- Tl3AlCl6 [Cmc21]: r2SCAN+rVV10 mean atoms-in-molecules (AIM) basin volume for Tl 33.2 Å^3, mean atoms-in-molecules (AIM) basin volume for Al 4.5 Å^3, mean atoms-in-molecules (AIM) basin volume for Cl 34.8 Å^3
- monoclinic Au$_{3}$Sn$_{2}$Te$_{2}$ [C2/m]: r2SCAN+rVV10 DOS at the Fermi level (SOC included) 0.35 per eV per atom
- monoclinic Ag$_{2}$HgGeF$_{8}$ [P2/m]: DFT (r2SCAN) heat of formation -1.92 eV/atom
- monoclinic Cs$_{6}$ZnCoO$_{5}$ [Cm]: r2SCAN+U+rVV10 electron density-of-states effective mass 0.27 m0, N$_{c}$ at room temperature 3.5e+18 per cm³, energy separation to the next conduction band of the same spin 0.99 eV, spin splitting between the conduction band edges 0.15 eV, valence band DOS mass 12 m0, 300 K effective density of valence-band states N$_{V}$ 1e+21 per cm³
- trigonal Ac$_{3}$Ni$_{2}$GaO$_{9}$ [P$\bar{3}$m1]: r2SCAN+U DOS at the Fermi level (SOC included) 0.09 per eV per atom
- tetragonal CeCoSi [P4/nmm]: DFT (r2SCAN) interband contribution to ε$_{2}$ at 0.5 eV 33, interband contribution to ε$_{2}$ at 0.75 eV 27, interband contribution to ε$_{2}$ at 1 eV 30, interband contribution to ε$_{2}$ at 1.25 eV 27, interband contribution to ε$_{2}$ at 1.5 eV 25, interband contribution to ε$_{2}$ at 2 eV 19
- LaCu3Al2 [Cmmm]: DFT (r2SCAN) shortest Cu–Cu bond length 2.55 Å, Cu–Al nearest-neighbor distance 2.61 Å, La–Cu nearest-neighbor distance 3.04 Å
- Fr3NaBr4 [Cmmm]: r2SCAN+rVV10 shifted to the HSE06 gap energy at which direct absorption first reaches 1 per micrometre 4.76 eV, calculated E$_{onset}$ − E$_{g}$ 0.14 eV, energy at which direct absorption first reaches 10 per micrometre 5.75 eV, α$_{dir}$(589 nm) 0.00 per μm, ideal solar cell efficiency for a 0.5 μm thick absorber with direct absorption only 0.0 %
- monoclinic Li$_{2}$VOF$_{4}$ [Cc]: r2SCAN+U energy above the ground-state hull 7 meV atom⁻¹, ρ 3.18 g cm⁻³
- orthorhombic LaAuSi$_{2}$ [Cmcm]: DFT (r2SCAN) 5d-projected local density of states at the Fermi level per eV per lanthanum atom 0.39, 4f-projected local density of states at the Fermi level per eV per lanthanum atom 0.12, 5d-projected local density of states at the Fermi level per eV per gold atom 0.074, 3p-projected local density of states at the Fermi level per eV per silicon atom 0.21
- hexagonal Y$_{3}$Mg$_{7}$Ru [P6$_{3}$/mmc]: DFT (r2SCAN) single-crystal elastic constant C11 75.3 GPa, single-crystal elastic constant C12 30.4 GPa, single-crystal elastic constant C13 24.0 GPa, single-crystal elastic constant C33 88.8 GPa, single-crystal elastic constant C44 25.0 GPa
- monoclinic ZrTi$_{2}$Se$_{6}$ [C2/m]: hybrid DFT (HSE06) calculated direct band gap 0.44 eV, calculated electronic band gap E$_{g}$ with SOC included 0.06 eV, calculated lowest direct bandgap including spin-orbit interaction 0.26 eV
- orthorhombic Ti$_{3}$Pt$_{3}$Zn$_{2}$ [Immm]: DFT (r2SCAN) maximum spin moment within an atomic sphere 0.82 μ_B
- monoclinic InGa$_{6}$Sn$_{2}$ [C2/m]: DFT (r2SCAN) In 5s PDOS per atom integrated over occupied states 1.2, DOS-weighted average of E − E$_{F}$ over occupied In 5s states -4.71 eV, In 5p PDOS per atom integrated over occupied states 1.5, DOS-weighted average of E − E$_{F}$ over occupied In 5p states -4.15 eV, Ga 4s PDOS per atom integrated over occupied states 1.2, DOS-weighted average of E − E$_{F}$ over occupied Ga 4s states -6.10 eV
- tetragonal Sr$_{2}$Rh$_{3}$PdAs$_{4}$ [P$\bar{4}$m2]: DFT (r2SCAN) Drude plasma frequency 4.08 eV, Fermi velocity v$_{F}$ (rms) 4.53 ×10⁵ m/s, ρ$_{0}$ × λ 14.5 ×10⁻¹⁶ Ω m², lowest Drude plasma frequency 2.70 eV, largest principal value of ω$_{p}$ 4.62 eV, ρλ product along the best axis 11.2 ×10⁻¹⁶ Ω m²
- monoclinic NaTlBe$_{2}$F$_{6}$ [C2/c]: hybrid DFT (HSE06) calculated direct band gap 6.79 eV, calculated electronic band gap E$_{g}$ with SOC included 6.26 eV, calculated lowest direct bandgap including spin-orbit interaction 6.51 eV